tetragonal LaYO₂Se in No. 107 / DFT (r2SCAN) / calculated bandgap: 2.9 eV